MACE-MPA-0 (machine-learned potential) run on ordered Hf1.5Zr0.5CSi (space group Pm) finished: Voigt–Reuss–Hill shear modulus = 75.13 GPa, polycrystalline Young's modulus (Hill) = 194.4 GPa, Γ-point frequency of the computational cell's topmost phonon branch = 363.8 1/cm, Poisson's ratio (Voigt–Reuss–Hill average) = 0.294, longitudinal wave speed cL in a polycrystal = 5.015 km/s, shear sound speed (polycrystalline) = 2.709 km/s
MACE-MPA-0+D3(BJ) (machine-learned potential) run on ordered Cd0.625Hg0.375S0.125Se0.125Te0.75 (space group P1) finished: B0 = 41 GPa